Simulation summary

* HF-mediated Si–Ge bond scission in the SiGe model cluster SiF3-Ge(SiH3)3 in water, 3 further explicit waters, etchant at 1 mol/L, associative path: LC-ωPBE-D3(BJ)/SMD//B3LYP-D4 (remark: this method missed its lab check; the change with temperature is unreliable; B3LYP-D4 and ωB97M-V disagree, so the saddle may be misplaced; ωB97M-V's barriers for Ge and SiGe are far above those from measured etch rates) log10 of the Eyring rate per bond in s⁻¹ (80 °C, 1 mol/L of etchant) -1.0